Simulation summary

Crystal & Symmetry & Case & Functional & Remark & E_f [eV atom⁻¹] & experiment \\
\hline
GaAl4As5 & Imm2 & - & DFT-PBEsol & - & -0.41 & - \\
ScInAl2O6 & P-3m1 & - & DFT (LDA) & doubtful: it includes the strain energy of another functional's geometry & -3.10 & - \\
Sb8SeS11 & Pm & - & r2SCAN+D3(BJ) & doubtful: it includes the strain energy of another functional's geometry & -0.36 & - \\
IrSnO4 & Cmmm & - & DFT-PBE & - & -1.13 & - \\
PbSiCSn & Pmm2 & - & vdW-DF-cx & doubtful: it includes the strain energy of another functional's geometry & 0.42 & - \\
TaVO5 & Pmc2_1 & - & DFT-PBEsol & - & -2.46 & - \\
Sc3Ga2N5 & C2/m & - & DFT-PBE & doubtful: it includes the strain energy of another functional's geometry & -1.30 & - \\
SiGe & Pmma & - & DFT-PBE & - & 0.02 & - \\
low quartz (SiO2) & - & - & DFT-r2SCAN & doubtful: it includes the strain energy of another functional's geometry & -3.06 & formation enthalpy -910.7 kJ/mol, or -3.1463 eV/atom (low quartz (α), 298 K) \\
K2NaTaNb2O9 & Pm & - & DFT-r2SCAN & - & -2.85 & - \\
MgCdS2 & R3m & - & DFT-r2SCAN & - & -1.22 & - \\
W2Ta2SeSTe6 & Pm & - & DFT-r2SCAN & doubtful: it includes the strain energy of another functional's geometry & -0.33 & - \\
PdPt5Ge3 & Amm2 & - & DFT-PBE & - & -0.34 & - \\
V3AsP2 & Cmcm & - & PET-OMat-S (machine-learned potential) & - & -0.70 & - \\
Al6As2PSb3 & P31m & - & PET-MAD-S 1.6 (machine-learned potential) & - & -0.39 & - \\
vacancy-ordered double perovskite Cs2PbCl6 & Fm-3m & - & MACE-MPA-0 (machine-learned potential) & - & -1.48 & - \\
W3MoSi8 & Immm & - & DFT-PBE & - & -0.38 & - \\
La2YNbO7 & Ama2 & - & DFT-PBEsol & - & -3.44 & - \\
TiVGe2Si2 & C2 & - & DFT-PBEsol & - & -0.47 & - \\
Pt2Pd6SiGe7 & Cm & - & DFT-PBEsol & - & -0.54 & - \\
Cs2Ag2TiTe4 & P4_2/mcm & - & DFT (LDA) & doubtful: it includes the strain energy of another functional's geometry & -0.70 & - \\
GeC & P-6m2 & two-dimensional structure, 1-layer slab & AM05 & doubtful: it includes the strain energy of another functional's geometry & 0.84 & - \\
Cs2LiCoF6 & R-3m & - & DFT-r2SCAN & - & -2.76 & - \\
Pb4Te3S & Pm-3m & - & DFT-PBEsol & - & -0.36 & - \\